Crystal; Symmetry; System; Functional; Result
CaSc2Cu3; P4/mmm; -; HSE06; K0 64 GPa
MgCd2Zn5Te8; P3m1; -; AK13; hole eff. mass (directional harmonic avg.) 0.491 m0
Mg2Pd2Sn; Immm; -; HSE06; min. optical phonon freq. at Γ (imag. as negative) 48.33 cm^-1
Ga3Al2N5; I-4m2; -; PBEsol; volume 11.0 Å³/atom
InAlO3; R3m; +0.5% uniaxial strain along [11-20]; MVS; calculated energy gap 3.24 eV
Y4O4IBr3; Cm; -; rVV10; calculated energy gap 2.41 eV
CN; Pnnm; +0.8% equibiaxial strain in (010); PBEsol; "energy relative to the unstrained structure 2.322 meV per atom; average in-plane stress (tensile positive) 8.044 GPa"
Ba4Hf3SnO12; P4/mmm; -; r2SCAN; static k value 30.5